Calculations on PdCuIr2 [F222] with r2SCAN+SOC (remark: doubtful) yield an IrCu–IrPd mixing energy (I41/amd endmembers as reference) of -28.40 meV/atom.